Simulation summary

Compound, Symmetry, Case, Theory, Remark, Result
Sc₆GaN₇, I4/mmm, "carbon-for-nitrogen substitution (site 1 of 4), 7.14% C doping", LDA, -, calculated gap between the highest occupied and lowest unoccupied levels 0.000 eV
Cr₂NiB₂, P4/mbm, "neutral boron-on-nickel antisite, supercell of 40 atoms", AM05, -, density of states within about 0.4 eV of the Fermi energy 0.732 states/eV per atom
Ta2WS5Se, Cm, -, HSE06+D3(BJ), -, density of states within about 0.2 eV of the Fermi energy 0.434 states/eV per atom
La2ZnO4, C2/m, -, MS0, doubtful: it includes the strain energy of another functional's geometry, ΔH_f -3.01 eV per atom